First-principles data

According to r²SCAN+SOC, SrCa$_2$Zn$_2$ (C2/m, monoclinic) has a N(E) within ~0.4 eV of E$_F$ of 0.804 states/eV per atom.
At the vdW-DF3-opt1 level, a zinc atom occupying a germanium lattice site (Zn$_\text{Ge}$) in ordered V$_3$Sn$_{0.5}$Ge$_{0.5}$ (Pm$\bar{3}$, cubic) (on 1 of 4 sublattice sites) shows a N(E) within ~0.4 eV of E$_F$ of 1.362 states/eV per atom.
According to r²SCAN+rVV10, niobium gallium carbide (Nb$_2$GaC) (R$\bar{3}$m, rhombohedral) has a N(E) within ~0.4 eV of E$_F$ of 0.452 states/eV per atom.
At the DFT (r2SCAN) level, Al substituting for Ge in Ti5Ge3 (P63/mcm) (1 in 12) shows a N(E) within ~0.4 eV of E$_F$ of 0.666 states/eV per atom.
According to DFT (r2SCAN), Mg14YSc (P4/mmm) has a N(E) within ~0.4 eV of E$_F$ of 0.482 states/eV per atom.
At the DFT (r2SCAN) level, a chlorine atom occupying a selenium lattice site (ClSe) in Zr$_3$Ti$_3$CoSe$_2$ (P$\bar{6}$2m, hexagonal) (with 25% chlorine) shows a N(E) within ~0.4 eV of E$_F$ of 0.726 states/eV per atom.
At the r²SCAN+rVV10 level, a neutral missing nickel atom (VNi) (site 1 of 5) in ordered Ni$_2$Ge$_{0.75}$Si$_{0.25}$ (Imm2, orthorhombic) (36 atoms per supercell) shows a N(E) within ~0.4 eV of E$_F$ of 0.531 states/eV per atom.
According to DFT-PBEsol, a cobalt atom occupying an iron lattice site (CoFe) (site 1 of 4) in Fe$_7$PtNi$_6$ (P4/mmm, tetragonal) (with 7.14% cobalt) has a N(E) within ~0.4 eV of E$_F$ of 0.811 states/eV per atom, a spin polarisation near the Fermi level of -35.88 %, a net spin magnetisation per cell of 44.41 Bohr magnetons and a largest local magnetic moment (spin contribution) of 2.796 Bohr magnetons.
At the DFT (r2SCAN) level, a magnesium atom occupying a platinum lattice site (MgPt) in L12 MnPt$_3$ (Pm$\bar{3}$m, cubic) (on 1 of 24 sublattice sites) shows a N(E) within ~0.4 eV of E$_F$ of 0.617 states/eV per atom, a spin polarisation near the Fermi level of 15.61 %, a net spin magnetisation per cell of 34.77 Bohr magnetons and a largest local magnetic moment (spin contribution) of 3.984 Bohr magnetons.
According to DFT (r2SCAN), a nickel atom occupying a palladium lattice site (NiPd) (site 1 of 7) in Mo$_3$Pd$_{13}$ (Amm2, orthorhombic) (on 1 of 26 sublattice sites) has a N(E) within ~0.4 eV of E$_F$ of 0.868 states/eV per atom.
According to DFT-PBEsol, K on the Ti site in Ti₃Sn (Pm-3m) (on 1 of 24 sublattice sites) has a N(E) within ~0.4 eV of E$_F$ of 1.387 states/eV per atom.
At the rMS-RPBEl level, D019 MoCo$_3$ (P6$_3$/mmc, hexagonal) shows a N(E) within ~0.4 eV of E$_F$ of 0.757 states/eV per atom, a spin polarisation near the Fermi level of 7.38 % and a largest local magnetic moment (spin contribution) of 0.504 Bohr magnetons.